DFT results

Formula	Space group	System	Method	Cell volume per atom [Å³ per atom]
La₆Sb₃Se₂S	C2/m	+1.5% uniaxial strain along [010]	DFT-PBEsol	31
CdIrNiPb	F-43m	-	DFT (LDA)	16